First-principles data

Crystal, Symmetry, System, Functional, Remark, Result
Lu2Si2O7, P21/c, "(010)-oriented surface, film thickness 10.6 Å", HISS, -, EA 1.93 eV
intermetallic UBi2, P4/nmm, "(100)-oriented surface, film thickness 4.4 Å", LDA, not the ground state, electronic density of states near the Fermi level (within about 0.2 eV) 3.732 states/eV per atom; spin polarisation of the electronic states near the Fermi level 90.37 %; maximum spin magnetic moment on a single atom 1.939 μ_B
luzonite (Cu3AsS4), -, "cadmium substituting for arsenic (Cd_As), 1 of 4 replaced", r2SCAN, -, electronic density of states near the Fermi level (within about 0.4 eV) 0.433 states/eV per atom
intermetallic Au5Cu, P-62m, "(10-10)-oriented surface, film thickness 4.2 Å", r2SCAN, -, mean nearest-neighbour distance 2.760 Å; slab thickness between the outermost nuclei 2.790 Å; shortest nearest-neighbor distance 2.753 Å
Li2UN2, P-3m1, -, HSEsol, -, maximum spin magnetic moment on a single atom 1.604 μ_B
B2 ScZn, Pm-3m, "(110)-oriented surface, film thickness 7.0 Å", PBEsol, -, electronic density of states near the Fermi level (within about 0.2 eV) 1.065 states/eV per atom
titanium tungsten silicide (Ti3WSi8), C222, "neutral vacancy on the titanium sublattice (V_Ti) (site 1 of 2), 24-atom cell, chemical potentials of the pure elements", r2SCAN, -, ΔE_f 3.56 eV
intermetallic Sc2RuBi, P4/mmm, "(110)-oriented surface, film thickness 4.6 Å", HSE06, doubtful: it includes the strain energy of another functional's geometry, specific surface energy 1.26 J/m^2